DFT results

clean W(110) surface, reaction Ti(NMe2)4 → Ti(NMe2)3* + NMe2* (Ti(NMe2)4 = tetrakis(dimethylamido)titanium), 1.13 nm² cell
functional: r2SCAN+rVV10
remark: this method missed its lab check on barriers
barrier height measured from the adsorbed state: 0.54 eV
TS energy relative to separated reactants: -3.30 eV

hydrogen-covered Si(001)-(2×1) surface, apart from the reaction site, with one arsenic atom directly underneath that site, reaction SiH2Cl2(g) → SiH2Cl* + Cl* (dissociative adsorption) at the two atoms of one dimer (bare Si and bare Si), 2.36 nm² cell
functional: HSE06-D3(BJ)//r2SCAN+rVV10
remark: r2SCAN+rVV10 missed its lab check on barriers; a barrierless path may exist
ΔE‡ (from the adsorbed state): 0.30 eV
transition state energy with respect to the isolated reactants: -0.25 eV
reverse barrier: 1.38 eV
overall energy barrier (largest rise from any state to a later one): 0.30 eV

H:GaP(001)-2×2, reaction PH3(g) + H* → PH2* + H2(g) (exchange with a surface group; the molecule's H atom bonds to the surface group's H atom, and the rest of the molecule stays on the surface) at a surface P atom, one H on each dimer, 1.18 nm² cell
functional: r2SCAN+rVV10
remark: not checked against measurements
ΔE‡ (from the adsorbed state): 1.95 eV
transition state energy with respect to the isolated reactants: 1.64 eV
E_b,rev referenced to the adsorbed products: 1.29 eV
overall energy barrier including desorption (largest rise from any state to a later one): 1.95 eV

OH-terminated amorphous TiO2 (4.1 OH nm⁻²), reaction O-H* + MoO2Br2 → O-MoO2Br* + HBr, 1.46 nm² cell
functional: rev-vdW-DF2//r2SCAN+rVV10
remark: r2SCAN+rVV10 missed its lab check on barriers; a higher saddle may lie on the way; a lower path may exist; one patch of a glass that a learned potential made
barrier height measured from the adsorbed state: 0.43 eV
TS energy relative to separated reactants: -0.57 eV

non-crystalline SiCN hydrogenated to 21 at.% H (cell formula Si46N32C26H28), reaction Si-H + NH3 → Si-NH2 + H2 of one molecule with one Si-H bond, at the bond with the lowest transition state found
functional: PBE0-D3(BJ) on r2SCAN+rVV10 geometries
remark: barely checked against measurements; the glass is a bond-switching model; this glass's gap and easiest reactions may be those of defects; probably about 0.2 eV too low, to judge by coupled cluster on molecules
transition-state energy above the molecule's lowest state beside the bond: 1.01 eV

bare α-Al2O3 surface with (0001) orientation, reaction SiMe3(NMe2) → SiMe3* + NMe2* (dissociative adsorption), 1.37 nm² cell
functional: HSE06-D3(BJ)//r2SCAN+rVV10
remark: r2SCAN+rVV10 missed its lab check on barriers
ΔE‡ (from the adsorbed state): 1.79 eV
transition state energy with respect to the isolated reactants: -0.75 eV
reverse barrier: 0.76 eV

amorphous WO3 with 4.1 OH/nm² (model of the native oxide on W), reaction O-H* + Ru(EtCp)(NC4H4) → O-Ru(NC4H4)* + EtCpH (Ru(EtCp)(NC4H4) = (ethylcyclopentadienyl)(pyrrolyl)ruthenium), 1.46 nm² cell
functional: rev-vdW-DF2//r2SCAN+rVV10
remark: r2SCAN+rVV10 missed its lab check on barriers; a lower path may exist; one patch of a glass that a learned potential made
barrier height measured from the adsorbed state: 1.49 eV
TS energy relative to separated reactants: 0.16 eV

amorphous Si3N4 with 4.3 NH2 and 4.3 NH per nm², etch step (*N)3SiF + HF(g) + H2O(g) → (*N)2SiF2 + *NH + H2O(g) (HF breaking the Si-N back bond, with H2O as the proton's relay), at a site where one Si atom starts bonded to F at 1.59, N at 1.73, N at 1.76, N at 1.78 Å, 1.16 nm² cell
functional: ωB97M-V//r2SCAN+rVV10
remark: r2SCAN+rVV10 missed its lab check on barriers; its edge-sharing tetrahedra may be unusually reactive; one patch of a glass that a learned potential made; one site of one small amorphous model; the surface is metastable, as it has a lower form
barrier height measured from the adsorbed state: 1.22 eV
TS energy relative to separated reactants: -0.15 eV

H/Si(110) at a coverage of one H on every top-layer Si atom, etch step (*Si)(*SiH)2SiH + H2(g) → (*SiH)2SiH2 + *SiH (H2 breaking the Si-Si back bond), 1.25 nm² cell
functional: RPBE//r2SCAN+rVV10
remark: r2SCAN+rVV10 missed its lab check on barriers
barrier height ΔE‡ above the adsorbed pre-reaction complex: 2.75 eV
barrier height relative to the separated reactants: 2.76 eV
reverse barrier: 2.23 eV

clean SrO-terminated (001) surface of tetragonal SrTiO3, etch step Br2(g) → Br (on 1 O and 2 Sr) + Br (on 2 Sr) (Br2 breaking its Br-Br bond), 1.21 nm² cell
functional: r2SCAN+rVV10
remark: not checked against measurements
energy barrier from the start of the reaction path: 0.00 eV
TS energy relative to separated reactants: -1.79 eV
reverse barrier: 0.10 eV
overall barrier (largest rise from any state to a later one): 0.00 eV

Si0.5Ge0.5(100)-(2×1) with one Cl per dimer atom, etch step (*Ge)(*GeCl)(*Si)SiCl + Cl2(g) → (*Ge)(*Si)SiCl2 + *GeCl2 (Cl2 breaking the Si-Ge dimer bond), 1.22 nm² cell
functional: HSE06-D3(BJ)//r2SCAN+rVV10
remark: r2SCAN+rVV10 missed its lab check on barriers; a lower path may exist; one random arrangement of the alloy
barrier height measured from the adsorbed state: 1.55 eV
TS energy relative to separated reactants: 1.34 eV
reverse barrier: 2.98 eV
overall barrier (largest rise from any state to a later one): 1.55 eV

model native oxide of Cu: Cu2O(100), bridging OH coverage 5.6 per nm², reaction OH* + Hacac → acac* + H2O (Hacac = acetylacetone (enol)), 1.43 nm² cell
functional: HSE06-D3(BJ)//r2SCAN+rVV10
remark: r2SCAN+rVV10 missed its lab check on barriers
barrier height measured from the adsorbed state: 1.03 eV
TS energy relative to separated reactants: 0.12 eV